At the r2SCAN+rVV10 level, (NO$_2$)$_8$Au(AsF$_6$)$_7$F$_6$ (#2) shows a volume of 12.1 Å³ per atom.
According to the study of a defect in DD-RSH-CAM (with r2SCAN's lattice and size correction), Mo on Ta's site in Zn4Ta2O9 (P-3c1) has a defect's donor level by DD-RSH-CAM, below the conduction-band bottom of 2.53 eV, a defect's acceptor level by DD-RSH-CAM, above the valence-band top of 4.18 eV and a defect's deepest level by DD-RSH-CAM, from the nearer band edge of 2.53 eV.
At the DFT (PBEsol) level, the (001) surface of cuprostibite (Cu$_2$Sb) shows a work function of 4.50 eV.
According to DFT (r2SCAN), ZrAl2Si (I-4m2) has a shear modulus of 90 GPa and a Young's modulus of 215 GPa.
According to DFT (r2SCAN), Pr2MgIr2 (Immm) has a density of 10.06 g/cm³, an energy above competing phases of -1 meV/atom and a states at Fermi level of 0.63 per eV per atom.
According to DFT (r2SCAN), the (001) surface of LiHf$_3$N$_4$ (#139) has a surface energy of 1.48 J/m².
According to DFT (r2SCAN), YMg$_3$V$_4$O$_{12}$ (#1) has a net magnetic moment of 0.15 μB per atom.
According to r2SCAN, against HSE06's band edges, a substitutional Ag impurity at the Zn site in Zn$_2$SiO$_4$-I has a defect's donor level, below the conduction-band bottom of 3.83 eV, a defect's acceptor level, above the valence-band top of 2.27 eV, a defect's deepest level, from the nearer band edge of 2.27 eV, a peak of the defect's emission of 1.43 eV and a defect's classical barrier to capture of 0.45 eV.
According to DFT (r2SCAN), the H interstitial in Pd$_6$CuSn$_2$ (#136) has a binding energy of one added H atom of -0.09 eV, a volume that one added H atom takes up of 3.7 Å³ and a change of the cell's net moment with one H atom added of 0.00 μB.
At the DFT (r2SCAN) level, Sc3PS2 (Immm) shows a formation energy of -2.02 eV per atom.
At the DFT (r2SCAN) level, Sr$_3$CaTi$_4$O$_{12}$ (#5) shows a depth of the self-trapped hole's level of 1.22 eV and a hole self-trapping energy of 0.30 eV.
According to G0W0 with spin-orbit coupling, Ti$_3$SnO$_8$ (#3) has a calculated band gap of 4.16 eV.